Calculated properties

| formula | symmetry | theory | net magnetization [μB per atom] |
|---|---|---|---|
| cobalt niobate (CoNb2O6) | P42/mnm | optB86b-vdW+U | 0.33 |